revPBE+D3(BJ) predicts that Cs5SrCaP3 [I-4m2, tetragonal] (remark: doubtful: the gap is so narrow that the bands may be inverted) has a hole mass (harmonic mean over directions) of 0.663 m_e.

r2SCAN predicts that Ga2Al2SnO8 [C2/m, monoclinic] (under biaxial strain of -1% in the (100) plane) (remark: doubtful) has a hole mass (harmonic mean over directions) of 3.840 m_e.

PBEsol predicts that Ba3SeTe2 [P-6m2] has a hole mass (harmonic mean over directions) of 0.422 m_e, a shear modulus (Hill average) of 17.13 GPa, a Young's modulus (Hill average) of 43.92 GPa, an elastic constant C11 of 50.42 GPa and an elastic constant C12 of 24.20 GPa.

mBJ predicts that Ag3AsSe3 [R3c, rhombohedral] (under biaxial strain of +1.5% in the (0001) plane) has a hole mass (harmonic mean over directions) of 0.393 m_e.

SCAN predicts that rhombohedral LN [R3c, rhombohedral] (under biaxial strain of +0.75% in the (0001) plane) has a hole mass (harmonic mean over directions) of 2.034 m_e.

PBE predicts that YBi2O4Cl [P4/mmm] (+0.75% uniaxial strain along [001]) (remark: doubtful) has a hole mass (harmonic mean over directions) of 1.040 m_e.

r2SCAN predicts that Sc5In2N7 [I4/mmm] (+2% biaxial strain in the (110) plane, other dimensions held) (remark: doubtful) has a hole mass (harmonic mean over directions) of 0.400 m_e.

PBEsol predicts that GaInO3 [P63/mmc, hexagonal] (lattice parameters set to ScInO3 values) has a hole mass (harmonic mean over directions) of 1.553 m_e.

PBEsol predicts that PbCdSSe [P3m1, trigonal] (-0.5% uniaxial deformation along [11-20]) has a hole mass (harmonic mean over directions) of 0.484 m_e, an energy relative to the unstrained cell of 0.109 meV/atom and a uniaxial stress, positive in tension of -0.293 GPa.

PBEsol predicts that LiScHf2O6 [Pmm2, orthorhombic] (remark: doubtful) has a hole mass (harmonic mean over directions) of 5.686 m_e.

PBEsol gives SrTiO3 [Pm-3m] (on the lattice of SrZrO3) (remark: doubtful) a hole mass (harmonic mean over directions) of 1.288 m_e.

PBE predicts that SnWO5 [Pm, monoclinic] ([100]–[010] shear strain: +5.4%) (remark: doubtful: the cells may differ in a second way, such as a distortion that only some of them made, so their differences needn't come from the stated change) has a hole mass (harmonic mean over directions) of 2.268 m_e and an energy relative to the unstrained cell of 5.049 meV/atom.

rev-vdW-DF2 predicts that ZrPtS4 [P2/m] (+0.75% biaxial strain in the (100) plane) has a hole mass (harmonic mean over directions) of 0.568 m_e, an energy relative to the unstrained cell of 0.897 meV/atom and a mean in-plane stress, positive in tension of 1.011 GPa.

PBEsol gives In2GaAlS6 [P-6m2, hexagonal] (0.5 GPa) (remark: doubtful) a hole mass (harmonic mean over directions) of 0.794 m_e.

PBEsol+D3(BJ) predicts that In2Ga2AlAs5 [C2] (remark: doubtful: the gap is so narrow that the bands may be inverted) has a hole mass (harmonic mean over directions) of 0.064 m_e.

LDA predicts that Ga4Se3S [P3m1] (-1.5% biaxial strain in the (0001) plane) has a hole mass (harmonic mean over directions) of 0.301 m_e.

PW91 gives Cs2SrV4O12 [P4/mmm, tetragonal] a hole mass (harmonic mean over directions) of 2.857 m_e.

PBEsol predicts that HfWO5 [Cm, monoclinic] (remark: doubtful) has a hole mass (harmonic mean over directions) of 1.326 m_e.

mBJ gives GeSiO4 [Cmmm, orthorhombic] (under biaxial strain of +2% in the (001) plane) a hole mass (harmonic mean over directions) of 1.532 m_e.

WC gives Cs5RbBr6 [P2/m, monoclinic] (remark: doubtful) a hole mass (harmonic mean over directions) of 1.196 m_e.

mBJ gives CdZnTe2 [P3m1, trigonal] (+1.5% biaxial (0001) strain at constant perpendicular cell length) a hole mass (harmonic mean over directions) of 0.374 m_e.

PBE gives Ti3SiO8 [C2/m, monoclinic] (under biaxial strain of +1.6% in the (001) plane) a hole mass (harmonic mean over directions) of 2.205 m_e, an energy relative to the unstrained cell of 5.398 meV/atom and a mean in-plane stress, positive in tension of 5.643 GPa.

PBE gives SrI2 [Fm-3m] a hole mass (harmonic mean over directions) of 0.637 m_e.

PBE gives Al2TaNbO8 [Cm] (+3.6% biaxial strain in the (001) plane, other dimensions held) (remark: doubtful) a hole mass (harmonic mean over directions) of 3.711 m_e.

PBE predicts that GeSi2O6 [C2, monoclinic] (+1% uniaxial deformation along [001]) (remark: doubtful) has a hole mass (harmonic mean over directions) of 3.367 m_e.

r2SCAN gives Y3CF5 [P-62m, hexagonal] (6 GPa) (remark: doubtful) a hole mass (harmonic mean over directions) of 0.625 m_e.

PBE gives CdGeSi2O7 [C2, monoclinic] (remark: doubtful) a hole mass (harmonic mean over directions) of 2.551 m_e.

PBEsol gives Pb2TiSnO6 [P4/mmm, tetragonal] a hole mass (harmonic mean over directions) of 0.471 m_e.

PW91 gives Cd2Sb2O7 [C2/m] a hole mass (harmonic mean over directions) of 2.159 m_e.

PBE predicts that InGa3Al2P6 [Cm, monoclinic] (under biaxial strain of +1.6% in the (100) plane) has a hole mass (harmonic mean over directions) of 0.241 m_e, an energy relative to the unstrained cell of 5.562 meV/atom and a mean in-plane stress, positive in tension of 2.563 GPa.

r2SCAN predicts that a freestanding sheet of In3GaSe3S (remark: doubtful) has a hole mass (harmonic mean over directions) of 3.420 m_e.

rev-vdW-DF2 predicts that WSSe [P3m1, trigonal] (under biaxial strain of +2.4% in the (0001) plane) has a hole mass (harmonic mean over directions) of 0.779 m_e, an energy relative to the unstrained cell of 17.11 meV/atom and a mean in-plane stress, positive in tension of 5.646 GPa.